Calculated properties

bare (0001) surface of α-Al2O3, surface Al atom (bonded to 3 O, and to O of the adsorbate; 0.2 Å above the adsorbate-free surface's top heavy atom) beside reacted SiMe3(OMe) (split into C3H9OSi (on Al and O) and CH3 (on Al)), coverage 0.73 × 10¹⁴ cm⁻²; HSE06 ΔSCF on r2SCAN+rVV10 geometries (remark: its lab check passed, but had no case like this; its calibration, in a metal, may not carry over; other products may be lower); Al 2p3/2 core-electron binding energy (CEBE) from the adsorbate-free substrate's vacuum level on a scale anchored to one measured line 78.45 eV